DFT results

crystal	space group	system	theory	remark	result
Ru(chd)(CO)3 adsorbed on Ru(10-15) precovered with 11.8 H per nm²	-	1.69 nm² cell, chd: 1,3-cyclohexadiene	rev-vdW-DF2	this method missed its lab check on clean surfaces; an adsorbed state may be short-lived	chemisorption or physisorption energy (negative if bound) -2.41 eV
AlAs	-	point defect V_Al, net spin 1 μB at charge -2 and 0 μB at charge -3	r²SCAN	this method missed its lab check	triple acceptor level (-2/-3) above E_v 1.18 eV; triple acceptor level (-2/-3) below E_c 0.63 eV
HfZrO4	Pc, monoclinic	V_O–Ta_Hf complex, polar orthorhombic phase, Hf and Zr in alternate (001) planes, charge -3, on the O site with 2 Zr at 2.04 to 2.16 Å and 1 Hf at 2.13 Å, atom: Ta with 5 O at 2.07 to 2.49 Å and 1 Zr at 2.79 Å, part of the defect	r²SCAN	-	ground-state Bader charge of Ta 1.07 e
Si2H6 adsorbed at a hydroxylated β-Ga2O3(010) surface with 5.8 singly coordinated and 5.8 bridging OH per nm²	-	coverage 0.73 per nm², intact	r²SCAN+rVV10	-	deformation energy of the substrate 0.01 eV; deformation energy of the adsorbate 0.03 eV; adsorbate-slab interaction energy, excluding deformation energies -0.54 eV; non-local van der Waals contribution to the adsorption energy -0.30 eV
substitutional zinc (Zn_Al) near the interface in an amorphous Al2O3-on-InGaZnO4 stack, both layers amorphous	-	5.0 Å into the amorphous Al2O3 from interface 1, at a site bonded to 5 O, Fermi level at the VBM of amorphous InGaZnO4, against hcp Zn and fcc Al	HISS	one site in one model; a hybrid's energy for a metal is a doubtful reference; not checked against measurements	defect formation energy in charge state +1 5.55 eV; defect formation energy in charge state 0 6.27 eV
CH3C(CH3)NH on the Al-terminated (10-11) surface of Ni2Al3	-	-	RPBE//rev-vdW-DF2	the same calculation in rev-vdW-DF2 missed its lab check	chemisorption or physisorption energy (negative if bound) -1.36 eV; formation energy referenced to gas-phase CH4, NH3 and H2 2.12 eV
the gas-phase ligand exchange MoH(O)2Br + SiH4 → MoH2(O)2 + SiH3Br	-	-	PW6B95-D3(BJ)//ωB97X-D3(BJ)	not checked against measurements	enthalpy change of the reaction at 298 K 73.8 kJ mol⁻¹
short-circuited Cr(001)/BaTiO3(001)/Cr(001) capacitor with a tetragonal P4mm film	-	16 cation planes thick, ending in TiO2 below and BaO above, bcc Cr strained to fit the film, abrupt single-domain model, polarized away from the top interface, reached by spontaneous reversal from the opposite polarity	PBEsol on r²SCAN+rVV10 geometries	not checked against measurements; carriers spilled into the film in r2SCAN+rVV10, so barriers and fields reflect a pinned band edge, not the interface	out-of-plane internal field E_int in the film (positive if parallel to the polarization) 1.7 MV/cm
reaction Sc(Me-amd)Cp2* + H* → Sc(Me-amd)(Cp)* + CpH* on Sc/Si-terminated ScSi(010) (axes c < a < b)	-	Me-amd: N,N'-dimethylacetamidinate	optB88-vdW//rev-vdW-DF2	this method puts whole depositions too far uphill; an adsorbate's ring lies on the surface, and has nearly left its metal	ΔE_r (each adsorbed species calculated separately) 0.36 eV
V_O + N near the interface of a-HfO2 on a-SiO2	-	1.2 Å into the amorphous HfO2 from interface 1	HSE06	one site in one model; a nearby site is lower; a lower state of another sort isn't counted; a lower structure may be missing; includes a wider rearrangement of the stack; not checked against measurements	N binding energy at fixed charge state q = +2 (free-atom reference, positive = bound) 2.79 eV
dissociation of WOF* into WF* and O* on the Si-terminated (112) surface of tetragonal WSi2 precovered with 9.6 O atoms/nm²	-	1.24 nm² cell	optB88-vdW//rev-vdW-DF2	the same calculation in rev-vdW-DF2 missed its lab check on clean surfaces' barriers; the surface itself rearranges; the layer rearranges into a higher form than its reference, and a lower one may exist; the layer has a lower arrangement that the search missed; the barrier may be too high, as the path starts above the reactants' lowest state; the saddle has no imaginary mode on a rigid slab; the search may have missed a lower arrangement of the layer; may include a further rebuilding of the surface; the barrier may be too low, as DFT didn't follow the whole path	activation energy from the adsorbed reactant 2.10 eV
adsorbed Co monomer at a type-B step (triangular microfacet) on Zr(0001)	-	-	GGA-PBEsol	functionals disagree on its spin	adatom energy at the step bottom relative to the terrace -0.568 eV